compound  space group  functional  calculated band-gap energy [eV]
CsAlO2  #71  hybrid DFT (HSE06)  5.34
NaMo6Se6S2  R-3  DFT (r2SCAN)  0.00
B2C2O7  #155  hybrid DFT (HSE06)  6.68
Ba3CuZnSb3  P-6  hybrid DFT (HSE06)  0.54
K2NbO3(OH)  #8  hybrid DFT (HSE06)  3.39
NaCoBeH6  #156  hybrid DFT (HSE06)  4.12
NaSrAs  P-62m  hybrid DFT (HSE06)  1.55
MgTeO4  #65  hybrid DFT (HSE06)  2.77